Simulation summary

When the mean line of the regular Ti atoms inside the electrode in a stack of amorphous HfO$_2$ capacitor with TiN(111) electrodes and 5.2 excess O atoms per nm² is calculated with PBEsol ΔSCF on r2SCAN geometries (remark: one small model of the interface; the stack has a lower, rebuilt form), the Ti 2p3/2 CEBE (zero at E$_F$, scale calibrated to one measured line) is 455.65 eV.
We ran scalar-relativistic r2SCAN on an isolated pair of neutral Mo and Ir atoms (lowest electronic state found, relative to the separate atoms) (remark: not checked against measurements) and found that its pair interaction energy at an interatomic distance of 0.35 Å is 10791.0 eV, its pair interaction energy at an interatomic distance of 0.4 Å is 7405.3 eV, its pair interaction energy at an interatomic distance of 0.45 Å is 5160.4 eV, its pair interaction energy at an interatomic distance of 0.5 Å is 3647.9 eV, its pair interaction energy at an interatomic distance of 0.6 Å is 1963.5 eV and its pair interaction energy at an interatomic distance of 0.7 Å is 1130.6 eV.
When the band of the Mo-Cl stretch of Cl bonded to Mo (mixed with the skeletal bend at Mo bonded to Cl, two O and Si; one mode per cell) at the reacting site after the step Si-H* + MoO2Cl2 → Si-MoO2Cl* + HCl on H-terminated Si(100)-(2×1) (one H per dimer atom) (1.2 nm² cell) is calculated with rev-vdW-DF2 (remark: the product may have lower forms), the average length of the stretching bonds is 2.266 angstrom.
When the aqueous cleavage of the In-O bond of In(OH)2(H2O)-OGa(OH)2(H2O) (a cluster model of an oxide of In, Ga, Zn or Sn, such as IGZO or ITO) by HF with H3O⁺ (3 further explicit waters, etchant at 1 mol/L, its parts already together, a path on which the metal first binds the new group) is calculated with PBE0-D3(BJ)/SMD//B3LYP-D4 (remark: this method missed its lab check; includes the metal's uptake of water; the metal may hold too few waters; forms with a further bridge, which can be much lower, were left out), the Gibbs free energy of the reactant complex relative to the separated reactants at 25 °C is -103.9 kJ mol⁻¹, the ΔG‡(TS1) vs. separated reactants (In–F formation, 25 °C) is -67.1 kJ mol⁻¹, the G$_{rel}$ of the intermediate after coordination of a new non-water ligand to the metal and before bond cleavage (25 °C, reference: separated reactants) is -113.5 kJ mol⁻¹, the G(TS2) − G(separated reactants) for the In–O bond-breaking step at 25 °C is -66.9 kJ mol⁻¹ and the ΔG of the product complex vs. separated reactants (25 °C) is -105.2 kJ mol⁻¹.
When the gas-phase reaction Sn(iPr)Cl3 → SnCl3 + iPr is calculated with PBE0-D3(BJ), the Sn-L bond length in the reactant (L = leaving ligand, bound through C) is 2.149 angstrom, the total Wiberg-Mayer bond order to the leaving ligand is 0.81, the relaxed force constant of the bond that breaks is 190 N/m, the q$_{Bader}$(LG), reactant (LG = leaving group) is -0.17 e and the vertical bond dissociation energy, electronic energy only is 285 kJ mol⁻¹.
When rutile TiO2 with 1 Mg for Ti and 2 Ta for Ti in 8 formula units (lowest arrangement found, stress-free, space group Imm2, the ideal rutile cell's axes a ≤ b) is calculated with PBEsol (remark: the same calculation in PBEsol on the r2SCAN+rVV10 structure missed its lab check), the high-frequency dielectric constant along a is 6.27, the clamped-ion permittivity along the b axis is 6.27 and the c-axis electronic dielectric constant is 7.11.
We ran ωB97X-D3(BJ) on the gas-phase reaction Ru(C2H5)Cp(CO)2 + SiH3OH → Ru(OSiH3)Cp(CO)2 + C2H6 (second reactant: a molecular model of a lone silanol, in its smallest model; surface modeled: silica) and found that its ΔS‡(298 K, 1 bar) relative to separated reactants on the singlet surface is -169.6 J/(mol K) and its ΔZPVE from the separated reactants to the singlet TS is -9.3 kJ mol⁻¹.
When a free-standing 0.45 nm thick (110) film of W (Im$\bar{3}$m) (2 atomic layers, 300 K, current along [1-1-1]) is calculated with r2SCAN (remark: not checked against measurements), the ballistic conductance per unit width is 8.29 G₀/nm, the area-specific ballistic conductance G$_{bal}$/A is 1.43 ×10¹⁵ S/m², the ballistic conductance per unit area relative to bulk is 1.72 and the conductivity relative to bulk at the same constant relaxation time is 1.28.
When the gas-phase reaction Sb(vinyl)3 → SbH(vinyl)2 + C2H2 is calculated with r2SCAN-D4//PBE0-D3(BJ) (remark: not checked against measurements), the one-step enthalpic barrier at 298 K is 274.0 kJ mol⁻¹.
When the reaction N-H* + PH3 → N-PH2* + H2 on amorphous Si$_3$N$_4$ surface with 4.3 NH$_2$ nm⁻² and 4.3 NH nm⁻² (1.16 nm² cell) is calculated with ωB97M-V//r2SCAN+rVV10 (remark: not checked against measurements; its edge-sharing tetrahedra may be unusually reactive; one patch of a glass that a learned potential made; the slab has a lower form), the ΔE$_{rxn}$ (separated reactants → adsorbed products) is 0.18 eV, the overall reaction energy, separated reactants to separated products is 0.29 eV and the gaseous product desorption energy is 0.11 eV.
When the reaction [C2H5O]* + MoCl5 → Cl* + [C2H5O]MoCl4 at a full inhibitor layer of ethanol (bound by EtOH + OH* → C2H5O* + H2O; 3.4 per nm²), less one molecule per cell, on amorphous MoO$_3$ with 4.1 OH/nm² (model of the native oxide on Mo) (1.46 nm² cell) is calculated with r2SCAN+rVV10 (remark: not checked against measurements; one patch of a glass that a learned potential made), the TS energy relative to separated reactants is -0.73 eV, the energy barrier with respect to the adsorbed state is 0.89 eV and the overall reaction energy, separated reactants to separated products is -0.27 eV.
When wurtzite AlN with Y on 8.33% of the cation sites ((0001) film at 0% biaxial strain, one quasi-random Al44Y4N48 cell) is calculated with LDA (remark: not checked against measurements), the longitudinal wave velocity along the c axis at constant electric displacement is 9.91 km s⁻¹.
When N in an interstitial position ($\mathrm{N_{i}}$) in monoclinic Ga$_2$O$_3$ is calculated with r2SCAN with HSE06 band edges (remark: a lower state may be missing), the zero-phonon energy for hole capture at a centre of charge 0 is 2.15 eV, the lattice relaxation energy for hole capture by the 0 charge state is 1.14 eV, the mean phonon energy E$_{ph}$ for capture of a hole by the 0 charge state is 71 meV, the lower bound on the Huang–Rhys factor S for hole capture in charge state 0 is 15.9, the crossing-point barrier for nonradiative multiphonon hole capture by the center in charge state 0 is 0.22 eV and the free-to-bound emission linewidth at 300 K (hole capture in charge state 0) is 0.72 eV.
We ran r2SCAN on an In atom (neighbours O at 2.14, 2.20, 2.21, 2.33, 2.41 and 2.48 Å; H at 1.84 Å; nearest metal In at 3.33 Å; 1.84 Å from the defect) at interstitial H (charge -1; as H on metal; nearest metals In at 1.8 Å, In at 2.0 Å, Ga at 2.8 Å, In at 3.0 Å and Ga at 3.7 Å) in amorphous In-Ga-O with In:Ga = 3:1 (remark: such values missed their lab check, which had only other elements; a learned potential made the glass; usually not the lowest form at this charge) and found that its QCC C_Q for In-115 is 210 MHz and its quadrupolar asymmetry parameter η$_Q$ is 0.62.
When the calcium gallium germanide CaGaGe (P6$_3$/mmc) (r2SCAN structure) is calculated with r2SCAN + spin-orbit coupling + Boltzmann transport with a constant relaxation time (remark: the same calculation in r2SCAN missed its lab check on Hall coefficients for a constant mean free path; the mean Hall coefficient's sign depends on the scattering that is assumed; so anisotropic that a polycrystal's value can lie far from the mean), the weak-field ordinary Hall coefficient at 295 K with the magnetic field along the a axis is 0.721 ×10⁻¹⁰ m³/C, the low-field ordinary R$_H$ (295 K, H ∥ c) is 19.6 ×10⁻¹⁰ m³/C and the orientationally averaged weak-field ordinary Hall coefficient at 295 K is 7.00 ×10⁻¹⁰ m³/C.
We ran DD-PBE0 on r2SCAN geometries on an extra La atom in amorphous AlN (charge +2, Fermi level at mid-gap, mean over cells' lowest sites) (remark: not checked against measurements; a learned potential made the glass; charge or spin leaves the guest in some cells; the glass settled further in some cells) and found that its solution energy relative to an isolated La atom is -4.23 eV.
We ran HSE06 ΔSCF on r2SCAN+rVV10 geometries on a C atom (in C4H12N2Si; bonded to 3 H and N; one of 4 alike) of the adsorbed product of the step O-SiH(NMe2)2* + H → O-Si(NMe2)2* + H2 (earlier: SiH(NMe2)3 binds at O-H and loses NMe2 as HNMe2) on hydroxylated α-cristobalite SiO$_2$(101) (single silanols, 4.9 OH/nm²) (coverage 0.61 per nm²) (remark: not checked against measurements; the product may have lower forms) and found that its C 1s CLS (ref.: C bonded to 3 H and N in SiH(NMe2)3 gas) is 0.03 eV.
When R$\bar{3}$c Al$_5$Mo(0001), Al termination, smooth bare surface (primitive surface cell) is calculated with r2SCAN, the Δd$_{12}$/d$_{12}$ is 5.0 %.
We ran r2SCAN+rVV10//rev-vdW-DF2 on CH3NC(CH3)O adsorbed on Ru(10-15) (remark: the same calculation in rev-vdW-DF2 missed its lab check) and found that its formation energy relative to CH$_4$(g), NH$_3$(g), H$_2$O(g) and H$_2$(g) is 1.30 eV.
When a free-standing 0.76 nm diameter [110] nanowire of TiAl (P4/mmm) (indices of the four-atom cell, 8 atoms per repeat, as Al4Ti4) is calculated with r2SCAN (remark: not checked against measurements; magnetic here, unlike the bulk, perhaps spuriously), the excess energy with respect to bulk at 0 K is 1.077 eV per atom and the excess energy normalized by the nominal surface area at 0 K is 2.05 J m⁻².
When a short-circuited MoSi$_2$(001)/HfO$_2$(001)/MoSi$_2$(001) capacitor with a ferroelectric Pca2_1 film and Si-terminated electrodes (8 cation planes thick, tetragonal MoSi2 strained to fit the film, abrupt single-domain model, polarization counted from cubic fluorite, planes counted from the interface that the polarization points away from) is calculated with r2SCAN+rVV10 (remark: not checked against measurements), the DOS(E$_F$) of cation plane 7 is 0.0080 per eV per cation and the DOS(E$_F$) of cation plane 8 is 0.11 per eV per cation.
We ran rev-vdW-DF2//r2SCAN+rVV10 on the reaction O-H* + HfCp2Me2 → O-Hf(C5H5)Me2* + CpH (HfCp2Me2 = bis(cyclopentadienyl)dimethylhafnium) at a full inhibitor layer of trimethoxy(propyl)silane (bound by Si(nPr)(OMe)3 + H* → SiC5H13O2* + CH4O; 2.5 per nm²) on amorphous HfO$_2$ with 6.7×10¹⁴ OH/cm² (1.19 nm² cell) (remark: not checked against measurements; from a constrained structure, not a true saddle; one patch of a glass that a learned potential made; other bonds change too) and found that its TS energy relative to separated reactants is 3.47 eV, its energy barrier with respect to the adsorbed state is 4.07 eV and its ΔE$_{TS}$, inhibited minus uninhibited surface, each at its best site is 3.24 eV.
We ran HSE06 on r2SCAN+rVV10 geometries on an unsupported 4-cation-layer slab model of the rutile (P42/mnm) TiO$_2$ (101) surface (bare) (remark: not checked against measurements; the k-mesh can miss a band edge) and found that its electron affinity from the bulk CBM, averaged over both surfaces is 4.22 eV.
We ran r2SCAN on Ga at the Σ3 (111)[1-10] symmetric tilt grain boundary in fcc Cu (substituting for Cu on the boundary plane, one solute atom per 0.66 nm²) (remark: this method missed its lab check) and found that its ΔE$_{seg}$ (bulk Cu substitutional reference, negative = exothermic segregation) is 0.00 eV.